First-principles data

PET-MAD-S 1.6 (machine-learned potential) gives a (111)-oriented L12 ScIr$_{3}$ surface (4.5 Å thick) a surface energy of 2.23 J/m2.
SevenNet-l3i5 (machine-learned potential) predicts that SrCaNb2O6 (space group P4mm) has a volume of 13.6 Å³/atom.
LAK gives W substituting for Mo (site 2 of 2) in MoN (space group P63/mmc) (1 in 16) (remark: doubtful: it includes the strain energy of another functional's geometry) a substitution energy of 0.59 eV.
PBEsol gives a (010)-oriented ordered NiGe$_{0.5}$Si$_{0.5}$ surface (space group Pmc2$_{1}$) (5.6 Å thick) a density of states at the Fermi level of 0.644 states/eV per atom.
r2SCAN predicts that a neutral Nb vacancy in Nb2CN (space group Imm2) (32-atom cell, from the pure elements) (remark: doubtful: it includes the strain energy of another functional's geometry) has a formation energy of 4.29 eV.
MS2 gives TaWMo$_{2}$P$_{4}$ (space group Amm2) (remark: doubtful: it includes the strain energy of another functional's geometry) a formation energy of -0.58 eV/atom.
PET-MAD-S 1.6 (machine-learned potential) gives aluminum-site zinc (Zn$_\text{Al}$) in GaAlCO (space group P3m1) (1-in-9 replacement) a substitution energy of 0.58 eV.
PBEsol gives a neutral native cobalt interstitial (Co$_\text{i}$) in face-centered cubic cobalt (relative to the pure elements, supercell of 27 atoms) a formation energy of 5.27 eV.
PBEsol+D3(BJ) predicts that a (11$\bar{2}$0)-oriented Mg$_{2}$HgZn$_{2}$Te$_{5}$ surface (space group R3m) (6.8 Å thick) has an electron affinity of 3.32 eV.
PET-OMat-S (machine-learned potential) predicts that a (100)-oriented ordered GaAs$_{0.8}$Sb$_{0.2}$ surface (space group Imm2) (8.1 Å thick) has a surface energy of 0.50 J/m2.
PBEsol predicts that a (110)-oriented thortveitite-type indium disilicate surface (15.7 Å thick) has an electron affinity of 5.19 eV.
PBEsol predicts that a (001)-oriented B1 lithium bromide surface (8.3 Å thick) has an ionization potential of 6.57 eV.
LDA gives nitrogen-site carbon (C$_\text{N}$) (next to 2 Mo and 4 Ti) in Ti$_{4}$MoN$_{5}$ (space group C2/m) (1-in-15 replacement) (remark: doubtful: it includes the strain energy of another functional's geometry) a substitution energy of 1.98 eV.
PBE gives a neutral Zn interstitial in Mg2ZnS3 (space group Immm) (30-atom cell) a largest shift of a host atom of 1.100 Å.
PBEsol gives the (11-20) surface of Ge4Si3C (space group R3m) (7.5 Å film) a surface energy of 0.77 J/m2.
PBE predicts that a (110)-oriented rock-salt zirconium mononitride surface (space group Fm$\bar{3}$m) (9.8 Å thick) has a density of states within about 0.2 eV of the Fermi level of 0.373 states/eV per atom.
PBEsol gives the (11-20) surface of HgZnTe2 (space group R3m) (4.4 Å film) an electron affinity of 3.51 eV.
PBE gives Cd4P6ICl (space group C2) a static dielectric constant of 16.9.
MACE-MPA-0 (machine-learned potential) predicts that La$_{4}$Ru$_{2}$MnFeSi$_{4}$ (space group I$\bar{4}$2m) has a shear modulus (Hill average) of 28.61 GPa, a Young's modulus (Hill average) of 70.73 GPa, a highest zone-centre vibration of the computed cell of 312.7 cm⁻¹ and an energy of mixing from La2RuFeSi2 and La2RuMnSi2 in the P-4m2 structure of -0.282 meV/atom.
PW91 gives a (110) slab of galena (lead(II) sulfide) (space group Fm$\bar{3}$m) (12.5 Å thick) (remark: doubtful: it includes the strain energy of another functional's geometry) a surface energy of 0.29 J/m2.
PBE+D3(BJ) gives sulfur-site chlorine (Cl$_\text{S}$) (site 2 of 2) in SnSSe (space group P3m1) (1-in-8 replacement) a lattice constant a of 3.774 Å, a lattice constant c of 11.81 Å, a mean distance from the doped site to its 3 nearest neighbours of 2.781 Å and a change in volume per atom of 1.169 %.
PBE predicts that Tl substituting for Cd in CdSnS3 (space group R-3) (1 in 6) (remark: doubtful: the moment doesn't fit the electron count, so bands are partly filled on this k-mesh) has a calculated gap between filled and empty levels of 0.000 eV.
r2SCAN+rVV10 predicts that niobium-site vanadium in NbMoS$_{4}$ (space group P$\bar{6}$m2) (1-in-4 replacement) (remark: doubtful: it includes the strain energy of another functional's geometry) has a substitution energy of 0.20 eV.
PBE0 predicts that ordered In$_{0.2}$Ga$_{0.8}$Sb (space group Cm) has a calculated widest gap near the Fermi level of 1.262 eV and a calculated gap between filled and empty levels of 1.262 eV.
PBE predicts that aluminum-site tin (Sn$_\text{Al}$) (site 2 of 3) in ordered Ga$_{0.5}$Al$_{1.5}$O$_{3}$ (space group R3) (with 8.33% tin) has a net spin moment of the cell of 0.924 μB and a largest spin moment on one atom of 0.316 μB.
HSE06@PBE predicts that a (0001)-oriented GaAlO$_{3}$ surface (space group R$\bar{3}$) (4.5 Å thick) has an electron affinity of 2.81 eV.
PBE+D3 predicts that a sheet of rhombohedral Bi2Se3 (space group R-3m) (2 layers) has an electron affinity of 5.07 eV.
HSE06 predicts that ordered Si$_{0.5}$Ge$_{0.5}$ (space group Amm2) has a calculated smallest direct gap of 1.188 eV.
LDA predicts that a (100)-oriented ordered InP$_{0.8}$As$_{0.2}$ surface (space group I$\bar{4}$m2) (4.2 Å thick) has an electron affinity of 3.84 eV.
PBE gives a (001)-oriented MnP-type molybdenum monoarsenide surface (space group Pnma) (12.8 Å thick) a density of states within about 0.2 eV of the Fermi level of 0.753 states/eV per atom.
HSEsol gives CaTi2O5 (space group Pmmn) a calculated band gap of 4.74 eV.
PBE predicts that a (0001)-oriented Mo$_{3}$TlTe$_{3}$ surface (space group P6$_{3}$/m) (9.2 Å thick) has an electron affinity of 4.28 eV.